Calculated properties

LDA on r2SCAN+rVV10 geometries predicts that a freestanding polar orthorhombic (Pmn2_1) HfO$_{2}$ (011) slab with 5 cation layers (indexed on a 3.4 × 5.1 × 3.8 Å cell, at -3% biaxial strain, bare, faces named by its polarization as cut) (remark: not checked against measurements) has a relative energy of the identically strained bulk counterpart (unstrained monoclinic P21/c bulk taken as zero) of 138.7 meV per cation.

r2SCAN+rVV10 predicts that a free-standing (011) film of 8 cation layers cut from polar orthorhombic (Pca21) Hf0.5Zr0.5O2 (polar axis c, Hf and Zr in alternate planes, at -3% biaxial strain, bare) (remark: not checked against measurements) has a relative energy of the identically strained bulk counterpart (unstrained monoclinic P21/c bulk taken as zero) of 115.3 meV per cation.

LDA on r2SCAN+rVV10 geometries gives an unsupported 8-cation-layer (011) slab cleaved from ferroelectric o-ZrO$_{2}$ (Pca21) (polar axis c, at -3% biaxial strain, bare) (remark: not checked against measurements) a relative energy of the identically strained bulk counterpart (unstrained monoclinic P21/c bulk taken as zero) of 64.5 meV per cation.